Calculations on intermetallic AuSn$_{2}$ (space group Fm$\bar{3}$m) with BLYP yield a density of states within about 0.4 eV of the Fermi level of 0.492 states/eV per atom.

Calculations on Ga on the Sn site in SnGe$_{4}$C (space group P3m1) (1 out of 4) with PBE yield a density of states within about 0.4 eV of the Fermi level of 0.171 states/eV per atom.

Calculations on a neutral vacancy on the O sublattice in rutile vanadium(IV) oxide (space group P4$_{2}$/mnm) (cell size N$_{atoms}$ = 24) with PBEsol yield a density of states within about 0.4 eV of the Fermi level of 0.551 states/eV per atom, a spin polarisation near the Fermi level of 30.58 %, a net spin moment of the cell of 4.396 μB and a largest spin moment on one atom of 0.870 μB.

With r2SCAN, we obtain for Ga on the Sn site (site 2 of 4) in SnSTe (space group P3m1) (dopant: Ga, 25%) a density of states within about 0.4 eV of the Fermi level of 0.316 states/eV per atom.